Computed values

Crystal, Case, Theory, Nearest-neighbor Ta-Ru distance (shortest) [Å], QTAIM (Bader) atomic charge of the Ta solute [e], "Grain boundary expansion relative to the clean boundary, measured along the boundary normal [Å]"
Ta solute at the (10-12)[1-210] STGB in hcp Ru, "substituting for Ru, 2.92 solute atoms per nm²", r²SCAN, 2.59, 1.41, 0.06